Computed values

Crystal	Symmetry	System	Theory	Result
AuPdPtTi	#119	-	LAK	density of electronic states g(E) within roughly 0.4 eV on either side of the Fermi level 0.418 states/eV per atom
Hf2Zr2C	P4mm	2 + 2 superlattice	PBEsol	density of electronic states g(E) within roughly 0.4 eV on either side of the Fermi level 1.109 states/eV per atom
MnFeCo2Si2	Pmc21	1 + 1 superlattice	HSE06	density of electronic states g(E) within roughly 0.4 eV on either side of the Fermi level 0.204 states/eV per atom; degree of spin polarisation around EF 33.77 %; max. atomic spin moment ms 3.774 μ_B
Ag2As2Ba	#139	-	PBEsol	density of electronic states g(E) within roughly 0.4 eV on either side of the Fermi level 0.366 states/eV per atom
AlGaNp	#191	2 + 2 superlattice	PBEsol+SOC	density of electronic states g(E) within roughly 0.4 eV on either side of the Fermi level 1.379 states/eV per atom; max. atomic spin moment ms 3.196 μ_B; maximum absolute site-resolved orbital moment m_orb 2.488 μ_B
CsGaKPb2Tl	#25	1 + 1 superlattice	LDA	density of electronic states g(E) within roughly 0.4 eV on either side of the Fermi level 0.378 states/eV per atom
AlB2-type B2W	-	-	rSCAN	density of electronic states g(E) within roughly 0.4 eV on either side of the Fermi level 0.431 states/eV per atom
C2InLu6Pb	#123	1 + 1 superlattice	mBEEF	density of electronic states g(E) within roughly 0.4 eV on either side of the Fermi level 0.281 states/eV per atom